When the (10-10) surface plane of Cu1 Rh2 Sc4 Zn1 in R-3m, No. 166 (film 6.6 angstroms in thickness) is calculated with HSE06, the DOS within ~0.2 eV of EF is 0.540 states/eV per atom. We ran PBEsol on the (100) surface plane of Na2 Ni1 O2 Rb1 in I4/mmm, No. 139 (film 6.9 angstroms in thickness) and found that its calculated band gap Eg is 0.00 eV. We ran MACE-MPA-0 (machine-learned potential) on Br1 O2 Sr1 Tl1 in P2_1/m, No. 11 and found that its lowest zone-centre optic mode frequency (negative when imaginary) is 49.52 cm^-1. We ran r2SCAN+SOC on Pd2 Pt1 Sc1 in P4/mmm, No. 123 and found that its DOS within ~0.4 eV of EF is 0.669 states/eV per atom. We ran PBEsol on Ag1 Ca1 Ga1 Mg1 Se4 in I-4, No. 82 and found that its K0 is 48 GPa. When Hg substituting for Ga (site 1 of 2) in In3Ga2Al3P8 in Cm (1 in 4) is calculated with LDA (remark: doubtful), the total magnetic moment per cell is 0.335 Bohr magnetons and the highest spin moment of any atom is 0.126 Bohr magnetons. When Al1 As1 S1 Zn1 in R3m, No. 160 is calculated with PET-OMAD-S+D3(BJ) (machine-learned potential), the mean atomic volume is 20.5 A^3/atom. We ran LDA on Al2 Cl8 V1 in C2/c, No. 15 and found that its calculated maximum bandgap in the neighbourhood of the Fermi energy is 1.354 eV and its calculated ε(lowest unoccupied) − ε(highest occupied) is 1.354 eV. We ran r2SCAN+rVV10 on platinum ditelluride in P-3m1, No. 164 and found that its DOS within ~0.4 eV of EF is 0.366 states/eV per atom. We ran r2SCAN on the (010) surface plane of Mo4 Ta1 W2 in Cm, No. 8 (film 6.3 angstroms in thickness) and found that its DOS within ~0.2 eV of EF is 0.848 states/eV per atom. We ran r2SCAN+rVV10 on the (001) surface plane of Hf4 N4 Nb1 in I4/m, No. 87 (film 6.8 angstroms in thickness) (remark: doubtful: it includes the strain energy of another functional's geometry) and found that its surface energy σ is 2.06 J/m^2. We ran mBEEF on neutral H at an interstitial site (H_i) in Bi1 Ca2 Pd3 in R-3m, No. 166 (24-atom host supercell) and found that its DOS within ~0.4 eV of EF is 0.414 states/eV per atom. We ran vdW-DF2 on Cr1 Fe5 Pd2 in I4/mmm, No. 139 (remark: doubtful) and found that its net magnetization is 0.86 Bohr magnetons per atom. We ran HSE06 on the (110) surface plane of Cu1 Pd3 Pt2 in P4/mmm, No. 123 (film 7.8 angstroms in thickness) and found that its calculated band gap Eg is 0.00 eV. We ran MACE-MPA-0 (machine-learned potential) on Bi4 Ni1 Pt1 Ru2 Ti4 in I-4, No. 82 and found that its mean atomic volume is 20.4 A^3/atom. When the (11-20) surface plane of Al1 Co1 Ti2 in R3m, No. 160 (film 5.7 angstroms in thickness) is calculated with PBEsol, the net magnetization is 0.12 Bohr magnetons per atom. When the (110) surface plane of Mo1 Nb1 Pt4 in Pmmm, No. 47 (film 9.1 angstroms in thickness) is calculated with PET-OMat-S (machine-learned potential), the surface energy σ is 1.86 J/m^2. When the (100) surface plane of Pt4 Si1 in P4/nmm, No. 129 (film 7.9 angstroms in thickness) is calculated with HSEsol, the work function is 5.40 eV. When the (010) surface plane of Ni2 P3 Ti4 in Amm2, No. 38 (film 16.1 angstroms in thickness) is calculated with r2SCAN+rVV10, the DOS within ~0.2 eV of EF is 0.585 states/eV per atom. We ran PET-OMAD-S (machine-learned potential) on As1 P5 Sr3 Tl6 in Cm, No. 8 and found that its K0 is 44 GPa. When Hg substituting for Cd in Mg3CdS4 in P-43m (1 in 8) is calculated with M06-2X, the calculated maximum bandgap in the neighbourhood of the Fermi energy is 5.849 eV and the calculated ε(lowest unoccupied) − ε(highest occupied) is 5.849 eV. We ran LDA on a neutral W monovacancy (VW) (next to 2 S and 4 Se) in S5 Se3 Ta1 W3 in Pm, No. 6 (24-atom host supercell) (remark: doubtful: the average over energy may be far from the value at the Fermi level itself, and can even change the other way) and found that its DOS within ~0.4 eV of EF is 0.161 states/eV per atom. We ran HSE06 on neutral antisite Sc on the Y sublattice (ScY) in B1 Br5 Sc2 Y2 in C2/m, No. 12 (30-atom host supercell) and found that its DOS within ~0.4 eV of EF is 0.308 states/eV per atom. We ran WC on Au1 Mo1 Ti2 in P4/mmm, No. 123 and found that its DOS within ~0.2 eV of EF is 0.829 states/eV per atom and its avg. Fermi velocity vF is 3.464 10⁵ m/s.